[DFT-r2SCAN] Fe2 Hf1 Sn1 (#225): mean local plus induced spin moment per Fe atom = 1.66 Bohr magnetons
[DFT-r2SCAN] Ir1 Li3 O6 Sr2 (#2): mean local plus induced spin moment per Ir atom = 2 Bohr magnetons
[r2SCAN+rVV10] Fe1 In2 Te4 (#121): mean local plus induced spin moment per Fe atom = 4 Bohr magnetons
[DFT-r2SCAN] Co2 Te5 (#15): mean local plus induced spin moment per Co atom = 0.48 Bohr magnetons
[DFT-r2SCAN] O6 Pt1 Rb1 Te1 (#149): mean local plus induced spin moment per Pt atom = 1 Bohr magnetons
[DFT-r2SCAN] GdMg2MnH8 (P-3m1): mean local plus induced spin moment per Gd atom = 7 Bohr magnetons
[DFT-r2SCAN] Ag2 Al1 Ba1 F8 (#2): mean local plus induced spin moment per Ag atom = 0.50 Bohr magnetons
[r2SCAN+U] Bi1 Cr1 Ga2 O6 (#15): mean local plus induced spin moment per Cr atom = 3 Bohr magnetons